Y₄Se₃S (R-3m, #166)
functional: linear response in r2SCAN
electron-phonon coupling λ: 0.55

Ti₄SiN₃ (P6₃/mmc, #194)
functional: linear response in r2SCAN
electron-phonon coupling λ: 0.64